When neutral V_Sr in SrCaZn2Si2 in P-3m1, #164 (24-site supercell) is calculated with r2SCAN, the average outward relaxation of the first-neighbor shell around the defect is -0.016 Å and the largest displacement magnitude among host-lattice atoms is 0.068 Å.

We ran PBEsol on a (100)-oriented surface of Pd8Au2Te in C2/m, #12 (film 20.6 angstroms in thickness) and found that its surface energy σ is 1.79 J/m2.

When a sheet of Pt3NiO8 is calculated with HSE06, the EA is 6.23 eV.

We ran PBEsol on a (110)-oriented surface of half-Heusler ZrRuSb (film 15.5 angstroms in thickness) and found that its surface energy σ is 1.55 J/m2.

We ran r2SCAN on S_O (site 1 of 3) in MgLa2HfO6 in P21/c, #14 (1 out of 24) (remark: doubtful: the cell isn't fully relaxed) and found that its ΔE_sub is 4.02 eV.

We ran WC on a (11-20) film of CdInPSe (thickness ≈ 8 Å, indices referred to the ordered cell, As substituted for the outermost P) and found that its calculated electronic band gap is 1.35 eV.

When a (100)-oriented surface of HfWO4 in P4/nmm, #129 (film 7.1 angstroms in thickness) is calculated with PBEsol (remark: doubtful: the cells may differ in a second way, such as a distortion that only some of them made, so their differences needn't come from the stated change), the surface energy σ is 1.12 J/m2.

When a (100)-oriented surface of NaAgIn2Te4 in I-42m, #121 (film 12.8 angstroms in thickness) is calculated with PBEsol, the valence band maximum below the vacuum level is 4.73 eV.

When Lu substituting for Sc in K2ScRuO6 in Fm-3m (1 in 4) is calculated with PBEsol, the mean density of states in a window of roughly ±0.4 eV centred on EF is 0.392 states/eV per atom.

We ran PET-OMAD-S (machine-learned potential) on KBiSTe in R3m (remark: without LO-TO splitting) and found that its highest Γ-point phonon frequency is 205 cm-1.

When a (10-10)-oriented surface of Ba2SrS3 in P-3m1, #164 (film 15.2 angstroms in thickness) is calculated with HSE06, the calculated Eg^dir is 2.282 eV.

We ran HISS on Bi2Sb2S3Te3 in P2/m, #10 and found that its calculated electronic band gap is 0.49 eV.